Simulation summary

At the LDA level, a sheet of NbPtSe2Te2 (remark: doubtful) shows an electron work function of 4.66 eV.